| Formula | Space group | Theory | Remark | Mixing energy relative to ScInGa$_2$N$_4$ and ScInAl$_2$N$_4$ in the Pm structure [meV atom⁻¹] |
|---|---|---|---|---|
| AlGaInN$_4$Sc | Pm | RPBE | doubtful: it includes the strain energy of another functional's geometry | -1.003 |